First-principles data

We ran LAK on RbAu3Ga2 (space group Pnma) (relaxed using the r2SCAN functional, b the shortest axis and a the longest) and found that its areal ballistic conductance for transport normal to the (001) plane is 0.162 ×10¹⁵ S/m², its areal ballistic conductance for transport normal to the (100) plane is 0.207 ×10¹⁵ S/m², its areal ballistic conductance for transport normal to the (010) plane is 0.318 ×10¹⁵ S/m², its areal ballistic conductance for transport normal to the (110) plane is 0.311 ×10¹⁵ S/m², its areal ballistic conductance for transport normal to the (101) plane is 0.175 ×10¹⁵ S/m² and its areal ballistic conductance for transport normal to the (011) plane is 0.267 ×10¹⁵ S/m².
When La2RhSi3 (space group P6/mmm) (structure optimized with r2SCAN) is calculated with HSE06, the areal ballistic conductance for transport normal to the (0001) plane is 0.263 ×10¹⁵ S/m², the areal ballistic conductance for transport normal to the (10-10) plane is 0.203 ×10¹⁵ S/m², the areal ballistic conductance for transport normal to the (11-20) plane is 0.206 ×10¹⁵ S/m² and the areal ballistic conductance for transport normal to the (10-11) plane is 0.258 ×10¹⁵ S/m².
When CaAuBi (space group P63mc) (structure optimized with r2SCAN) is calculated with r2SCAN (remark: without dispersion, so weakly bound layers or chains may lie too far apart; its Fermi surface is small, so slight doping could change this greatly), the areal ballistic conductance for transport normal to the (0001) plane is 0.0303 ×10¹⁵ S/m², the areal ballistic conductance for transport normal to the (10-10) plane is 0.0476 ×10¹⁵ S/m², the areal ballistic conductance for transport normal to the (11-20) plane is 0.0474 ×10¹⁵ S/m² and the areal ballistic conductance for transport normal to the (10-11) plane is 0.0442 ×10¹⁵ S/m².
When Sr3Rh8B6 (space group Fmmm) (r2SCAN structure, axes a < b < c) is calculated with LAK, the areal ballistic conductance for transport normal to the (111) plane is 0.329 ×10¹⁵ S/m².
When TiCuGe (space group Pnma) (r²SCAN geometry, b < a < c setting) is calculated with LAK, the areal ballistic conductance for transport normal to the (111) plane is 0.366 ×10¹⁵ S/m².
When LuPt2Si (space group Pnma) (r2SCAN structure, axes c < b < a) is calculated with HSE06, the areal ballistic conductance for transport normal to the (111) plane is 0.325 ×10¹⁵ S/m².
When NaCl-type SnSb (structure optimized with r2SCAN) is calculated with r2SCAN (remark: without dispersion, so weakly bound layers or chains may lie too far apart), the areal ballistic conductance for transport normal to the (001) plane is 0.665 ×10¹⁵ S/m², the areal ballistic conductance for transport normal to the (110) plane is 0.766 ×10¹⁵ S/m² and the areal ballistic conductance for transport normal to the (111) plane is 0.820 ×10¹⁵ S/m².
We ran r2SCAN + spin-orbit coupling on CaPdSn (space group Pnma) (r2SCAN structure, axes b < a < c) and found that its areal ballistic conductance for transport normal to the (111) plane is 0.382 ×10¹⁵ S/m².